Calculations on InGeTe3 [P-31m] with HSE06, with r2SCAN's spin-orbit correction yield a calculated band gap E_g in the photovoltaic cell of 0.82 eV.